Crystal & Case & Method & Remark & Through-thickness electric field in the film (positive along P, negative against it) [MV/cm] \\
\hline
short-circuited TiN(111)/Pca2_1-Hf$_{0.5}$Zr$_{0.5}$O$_{2}$(001)/TiN(111) heterostructure with each electrode terminated by its Ti plane & 8 cation planes (ordered alloy), rock-salt TiN under strain to fit the film, abrupt single-domain interfaces, polarization taken relative to cubic fluorite, Al for the metal of the electrode's first plane at the top interface, polarized away from the top interface & r2SCAN+rVV10 & not checked against measurements; the film became distorted at an interface & -2.5 \\